Compound; Symmetry; Functional; Remark; Result
Ir12Co2Ru; I4/m, No. 87; DFT-r2SCAN; doubtful: two programs disagree under PBEsol; net magnetic moment μ 0.30 μ_B/atom
AuCoS2; P63/mmc, No. 194; DFT-r2SCAN; -; "length of lattice vector a 3.356 Å; c lattice constant 13.81 Å; D_calc 7.886 g/cm^3; average nearest-neighbor distance ⟨dNN⟩ 2.264 Å; minimum interatomic distance 2.248 Å"